Calculated properties

niobium disilicide (#180), solute Ni atoms, chemical potentials bounded by the elemental phases or spontaneous vacancy formation, competing compounds not considered / DFT (r2SCAN) (remark: this method missed its lab check) / equilibrium activation energy Q for diffusion via Si vacancies in the Nb-rich limit, measured from its lowest-energy site 2.36 eV / Q (V_Si mechanism, equilibrium, Si-rich, from the most stable site) 3.31 eV
ruthenium monosilicide (#221), solute Co atoms, chemical potentials bounded by the elemental phases or spontaneous vacancy formation, competing compounds not considered / DFT (r2SCAN) (remark: this method missed its lab check; a structure wasn't relaxed in its final electronic state; may not be converged with the cell's size; this route is in doubt) / equilibrium activation energy Q for diffusion via Si vacancies in the Ru-rich limit, measured from its lowest-energy site 3.54 eV / Q (V_Si mechanism, equilibrium, Si-rich, from the most stable site) 4.35 eV
zirconium disilicide (#63), solute Sn atoms, chemical potentials bounded by the elemental phases or spontaneous vacancy formation, competing compounds not considered / DFT (r2SCAN) (remark: this method missed its lab check) / equilibrium activation energy Q for diffusion via Si vacancies in the Zr-rich limit, measured from its lowest-energy site 1.04 eV / Q (V_Si mechanism, equilibrium, Si-rich, from the most stable site) 1.84 eV
TaSi2 (P6222), dissolved Rh, rich limits set by the pure elements or spontaneous vacancies, ignoring other compounds / RPBE on r2SCAN geometries (remark: the same calculation in r2SCAN missed its lab check) / equilibrium activation energy Q for diffusion via Si vacancies in the Ta-rich limit, measured from its lowest-energy site 1.78 eV / Q (V_Si mechanism, equilibrium, Si-rich, from the most stable site) 3.42 eV
titanium disilicide (#63), solute K atoms, chemical potentials bounded by the elemental phases or spontaneous vacancy formation, competing compounds not considered / PBEsol on r2SCAN geometries (remark: the same calculation in r2SCAN missed its lab check) / equilibrium activation energy Q for diffusion via Si vacancies in the Ti-rich limit, measured from its lowest-energy site 0.48 eV / Q (V_Si mechanism, equilibrium, Si-rich, from the most stable site) 2.94 eV
tungsten disilicide (#139), solute Cd atoms, chemical potentials bounded by the elemental phases or spontaneous vacancy formation, competing compounds not considered / PBEsol on r2SCAN geometries (remark: the same calculation in r2SCAN missed its lab check; may not be converged with the cell's size; this route is in doubt) / equilibrium activation energy Q for diffusion via Si vacancies in the W-rich limit, measured from its lowest-energy site 2.47 eV / Q (V_Si mechanism, equilibrium, Si-rich, from the most stable site) 3.14 eV
cobalt disilicide (#225), solute Sb atoms, chemical potentials bounded by the elemental phases or spontaneous vacancy formation, competing compounds not considered / optB86b-vdW on r2SCAN geometries (remark: the same calculation in r2SCAN missed its lab check; this route is in doubt) / equilibrium activation energy Q for diffusion via Si vacancies in the Co-rich limit, measured from its lowest-energy site 2.78 eV / Q (V_Si mechanism, equilibrium, Si-rich, from the most stable site) 3.45 eV
nickel disilicide (#225), solute Li atoms, chemical potentials bounded by the elemental phases or spontaneous vacancy formation, competing compounds not considered / RPBE on r2SCAN geometries (remark: the same calculation in r2SCAN missed its lab check; may not be converged with the cell's size; this route is in doubt) / equilibrium activation energy Q for diffusion via Si vacancies in the Ni-rich limit, measured from its lowest-energy site 1.61 eV / Q (V_Si mechanism, equilibrium, Si-rich, from the most stable site) 2.08 eV
titanium monosilicide (#62), solute Ir atoms, chemical potentials bounded by the elemental phases or spontaneous vacancy formation, competing compounds not considered / PBEsol on r2SCAN geometries (remark: the same calculation in r2SCAN missed its lab check; this route is in doubt) / equilibrium activation energy Q for diffusion via Si vacancies in the Ti-rich limit, measured from its lowest-energy site 3.61 eV / Q (V_Si mechanism, equilibrium, Si-rich, from the most stable site) 6.30 eV